First-principles data

TaNb₃O₁₀ (#8) by DFT-PBEsol (remark: doubtful: the cell and its end members may not have kept one structure) => mixing energy relative to Ta₂O₅ and Nb₂O₅ in the Cmmm structure -0.225 meV/atom
TaNbO₅ (#12) by DFT-r2SCAN => mixing energy relative to Ta₂O₅ and Nb₂O₅ in the Cmmm structure -0.155 meV/atom